- rock-salt PbSe (space group Fm-3m), point defect Ag_Pb, in the growth that favours it most, with chemical potentials relative to the elements of -0.16 eV for Ag and -1.29 eV for Pb: r²SCAN+rVV10 with HSE06 band edges (remark: not checked against measurements) formation energy E_f of the defect with charge -1 for a Fermi level at the top of the valence band 0.40 eV, formation energy for EF in the middle of the band gap 0.04 eV
- cubic gallium aluminum arsenide Ga7AlAs8 (space group F-43m), point defect Mg_Ga, an ordered alloy, on the 24g site with 4 As neighbours at a mean 2.46 Å, in the growth that favours it most, with chemical potentials relative to the elements of -1.28 eV for Mg and -0.85 eV for Ga: r²SCAN with HSE06 band edges (remark: not checked against measurements) formation energy E_f of the defect with charge -1 for a Fermi level at the top of the valence band 1.13 eV, formation energy for EF in the middle of the band gap 0.39 eV
- orthorhombic ZrPbO3, point defect Ru_i, in the growth that favours it most, with chemical potentials relative to the elements of 0 eV for Ru: r²SCAN with HSE06 band edges (remark: a lower state may be missing; an unsure finite-size correction; not checked against measurements) formation energy E_f of the defect with charge +5 for a Fermi level at the top of the valence band -5.05 eV
- cubic Al4Sb3As (space group P-43m), point defect Sn_As, an ordered alloy, in the growth that favours it most, with chemical potentials relative to the elements of 0 eV for Sn and -1.22 eV for As: r²SCAN+rVV10 with HSE06 band edges (remark: not checked against measurements) formation energy E_f of the defect with charge 0 for a Fermi level at the top of the valence band 0.84 eV, formation energy E_f of the defect with charge -1 for a Fermi level at the top of the valence band 1.25 eV, formation energy for EF in the middle of the band gap 0.53 eV
- rhombohedral Bi2Se3 (space group R-3m), Si on Bi's site, in the growth that favours it most, with chemical potentials relative to the elements of -0.19 eV for Si and 0 eV for Bi: r²SCAN+rVV10 with HSE06 band edges (remark: not checked against measurements) formation energy E_f of the defect with charge +1 for a Fermi level at the top of the valence band 0.44 eV, formation energy E_f of the defect with charge -1 for a Fermi level at the top of the valence band 2.06 eV, formation energy for EF in the middle of the band gap 0.85 eV